Simulation summary

G₀W₀@r²SCAN (with r²SCAN's spin-orbit coupling added) run on potassium bismuth disulfide (space group P2₁/c, #14) finished: theoretical least direct gap by G0W0 with spin-orbit coupling = 2.16 eV, theoretical excess of the least direct gap over the band gap by G0W0 with spin-orbit coupling = 0.14 eV
G₀W₀@r²SCAN (with r²SCAN's spin-orbit coupling added) run on MgZnTe2 (space group P-4m2) finished: theoretical least direct gap by G0W0 with spin-orbit coupling = 2.82 eV, theoretical excess of the least direct gap over the band gap by G0W0 with spin-orbit coupling = 0.00 eV
G₀W₀@r²SCAN (with r²SCAN's spin-orbit coupling added) run on LiScTe2 (space group P3m1) finished: theoretical least direct gap by G0W0 with spin-orbit coupling = 2.36 eV, theoretical excess of the least direct gap over the band gap by G0W0 with spin-orbit coupling = 0.60 eV
G₀W₀@r²SCAN (with r²SCAN's spin-orbit coupling added) run on TlBO₃ (space group R3̄c, #167) finished: theoretical least direct gap by G0W0 with spin-orbit coupling = 3.08 eV, theoretical excess of the least direct gap over the band gap by G0W0 with spin-orbit coupling = 0.57 eV
G₀W₀@r²SCAN (with r²SCAN's spin-orbit coupling added) run on lead(IV) fluoride (space group I4/mmm, #139) finished: theoretical least direct gap by G0W0 with spin-orbit coupling = 5.44 eV, theoretical excess of the least direct gap over the band gap by G0W0 with spin-orbit coupling = 0.42 eV
G₀W₀@r²SCAN (with r²SCAN's spin-orbit coupling added) run on tellurium(IV) oxide (space group P2₁2₁2₁, #19) finished: theoretical least direct gap by G0W0 with spin-orbit coupling = 4.56 eV, theoretical excess of the least direct gap over the band gap by G0W0 with spin-orbit coupling = 0.10 eV
G₀W₀@r²SCAN (with r²SCAN's spin-orbit coupling added) run on CsSb₃O₄I₂ (space group P1, #1) finished: theoretical least direct gap by G0W0 with spin-orbit coupling = 3.53 eV, theoretical excess of the least direct gap over the band gap by G0W0 with spin-orbit coupling = 0.03 eV
G₀W₀@r²SCAN (with r²SCAN's spin-orbit coupling added) run on hexagonal lithium iodate finished: theoretical least direct gap by G0W0 with spin-orbit coupling = 6.28 eV, theoretical excess of the least direct gap over the band gap by G0W0 with spin-orbit coupling = 0.05 eV
G₀W₀@r²SCAN (with r²SCAN's spin-orbit coupling added) run on hexagonal GST225 (space group P3̄m1, #164) finished: theoretical least direct gap by G0W0 with spin-orbit coupling = 0.36 eV, theoretical excess of the least direct gap over the band gap by G0W0 with spin-orbit coupling = 0.00 eV
G₀W₀@r²SCAN (with r²SCAN's spin-orbit coupling added) run on KBiO2 (space group C2/c) finished: theoretical least direct gap by G0W0 with spin-orbit coupling = 3.19 eV, theoretical excess of the least direct gap over the band gap by G0W0 with spin-orbit coupling = 0.00 eV
G₀W₀@r²SCAN (with r²SCAN's spin-orbit coupling added) run on SrSnS₂ (space group Pm, #6) finished: theoretical least direct gap by G0W0 with spin-orbit coupling = 1.22 eV, theoretical excess of the least direct gap over the band gap by G0W0 with spin-orbit coupling = 0.02 eV
G₀W₀@r²SCAN (with r²SCAN's spin-orbit coupling added) run on LiBaSb (space group P6₃/mmc, #194) finished: theoretical least direct gap by G0W0 with spin-orbit coupling = 1.65 eV, theoretical excess of the least direct gap over the band gap by G0W0 with spin-orbit coupling = 0.20 eV